Computed values

## V_Si near the interface of HfO2 over SiO2 on Si0.75Ge0.25(001) biaxially strained to Si, 1.6 Å from interface 4 on the Si0.75Ge0.25 side, lower Si0.75Ge0.25 (001) abutting SiO2, 4×Si coordination
TASK results
remark: one site in one model; one charge is only metastable; the defect moves or rebonds away from this site; includes a wider rearrangement of the stack; the same calculation in HSE06 missed its lab check
transition level above valence band of Si0.75Ge0.25 (+2/+1): -0.35 eV

## Si dangling bond (backed by two Si and one O) with added S near the interface of SiO2 on Si0.75Ge0.25(001) strained to Si, Si0.75Ge0.25 side of interface 2, d = 0.8 Å
DFT-r2SCAN results
remark: one site in one model; a lower structure may be missing; the passivant also bonds to other atoms; the same calculation in HSE06 missed its lab check
transition level above valence band of Si0.75Ge0.25 (+1/-1): 0.17 eV